DFT-r2SCAN predicts that CsHgCl₃ in Pm3̄m, no. 221 (lattice fixed to that of CsPbCl₃) (remark: without LO-TO splitting) has a highest zone-center phonon of 112 cm-1. DFT-PBEsol gives BaPb in P1̄, no. 2 (lattice fixed to that of BaGa) a density of states within about 0.2 eV of the Fermi level of 0.493 states/eV per atom. DFT-PBEsol predicts that Zr₈In₄Cd₃Ga in I4/mmm, no. 139 (under uniaxial strain of -1.5% in the [001] direction) has a calculated band gap of 0.0 eV. DFT-HSE06 gives La₃AgO₆ in P2/m, no. 10 (lattice fixed to that of La₃CuO₆) a calculated smallest direct gap of 2.669 eV.